First-principles data

compound & space group & case & functional & result \\
\hline
IrPt2Ag & Pmmm & - & MN15-L & density of states within about 0.2 eV of the Fermi energy 1.052 states/eV per atom; average v$_{F}$ 3.025 10⁵ m/s \\
Ti2Ru3Al & Cmmm & - & r2SCAN+SOC & density of states within about 0.2 eV of the Fermi energy 0.461 states/eV per atom \\
orthorhombic Hf$_{2}$PtNi intermetallic & Amm2, #38 & - & WC & density of states within about 0.2 eV of the Fermi energy 0.588 states/eV per atom; average v$_{F}$ 3.604 10⁵ m/s \\
orthorhombic Ti$_{3}$WRu$_{4}$ intermetallic & Pmmm, #47 & - & r2SCAN+SOC & density of states within about 0.2 eV of the Fermi energy 0.793 states/eV per atom \\
hexagonal BaPdSn intermetallic & P6$_{3}$/mmc, #194 & - & HSEsol+SOC & density of states within about 0.2 eV of the Fermi energy 0.865 states/eV per atom \\
tetragonal Zr$_{3}$CuZn$_{2}$ intermetallic & P4/mmm, #123 & in the Ti$_{3}$CuZn$_{2}$ lattice & WC & density of states within about 0.2 eV of the Fermi energy 0.743 states/eV per atom \\
orthorhombic titanium vanadium germanide TiVGe$_{4}$ & F222, #22 & - & PBEsol & density of states within about 0.2 eV of the Fermi energy 0.444 states/eV per atom; Hill shear modulus 93.94 GPa; modulus of elasticity (Hill average) 228.5 GPa; orientationally averaged unscreened plasma frequency 3.697 eV; (ρλ)_avg over directions 18.21 10⁻¹⁶ Ω m²; polycrystalline Poisson's ratio ν (Hill average) 0.216 \\
tetragonal YAgAu$_{2}$ intermetallic & I4/mmm, #139 & - & PBEsol & density of states within about 0.2 eV of the Fermi energy 0.488 states/eV per atom; average v$_{F}$ 7.478 10⁵ m/s; Hill shear modulus 17.00 GPa; modulus of elasticity (Hill average) 48.50 GPa; orientationally averaged unscreened plasma frequency 6.553 eV; (ρλ)_avg over directions 9.582 10⁻¹⁶ Ω m² \\
orthorhombic Au$_{3}$In intermetallic & Pmmn, #59 & ε$_{biax}$ = -1.5% in the (001) plane & HSE06 & density of states within about 0.2 eV of the Fermi energy 0.259 states/eV per atom; E(ε) − E(0) 4.544 meV/atom; average in-plane stress (σ$_{xx}$ + σ$_{yy}$)/2 (tensile > 0) -2.319 GPa \\
SnSiGe2 & Pm & +1% uniaxial strain along [010] & r²SCAN & density of states within about 0.2 eV of the Fermi energy 0.021 states/eV per atom; E(ε) − E(0) 0.877 meV/atom; axial stress under uniaxial loading (tensile positive) 1.102 GPa \\
tetragonal Ta$_{2}$Pt$_{3}$ intermetallic & I4/mmm, #139 & - & HSE06 & density of states within about 0.2 eV of the Fermi energy 0.561 states/eV per atom \\
monoclinic SnGe$_{2}$Pb$_{2}$ & Cm, #8 & - & r²SCAN & density of states within about 0.2 eV of the Fermi energy 0.129 states/eV per atom \\
trigonal Mg$_{2}$Y$_{2}$LuIn intermetallic & P-3m1, #164 & ε$_{biax}$ = -0.75% in the (0001) plane & OFR2 & density of states within about 0.2 eV of the Fermi energy 0.774 states/eV per atom; E(ε) − E(0) 0.997 meV/atom; average in-plane stress (σ$_{xx}$ + σ$_{yy}$)/2 (tensile > 0) -1.155 GPa \\
trigonal ordered Cs$_{0.5}$Na$_{0.5}$CdSb & P-3m1, #164 & - & PBEsol & density of states within about 0.2 eV of the Fermi energy 0.068 states/eV per atom; Hill shear modulus 15.80 GPa; modulus of elasticity (Hill average) 39.53 GPa; second-order elastic constant C$_{11}$ 68.51 GPa; second-order elastic constant C$_{12}$ 22.19 GPa; second-order elastic constant C$_{13}$ 12.95 GPa \\
PdNi3Si4 & Amm2 & +2% biaxial strain in the (100) plane & r²SCAN & density of states within about 0.2 eV of the Fermi energy 0.273 states/eV per atom; E(ε) − E(0) 5.364 meV/atom; average in-plane stress (σ$_{xx}$ + σ$_{yy}$)/2 (tensile > 0) 3.383 GPa \\
trigonal V$_{2}$Fe intermetallic & P-3m1, #164 & - & PBEsol & density of states within about 0.2 eV of the Fermi energy 0.593 states/eV per atom; Hill shear modulus 103.7 GPa; modulus of elasticity (Hill average) 272.2 GPa; second-order elastic constant C$_{11}$ 373.6 GPa; second-order elastic constant C$_{12}$ 164.0 GPa; second-order elastic constant C$_{13}$ 190.0 GPa \\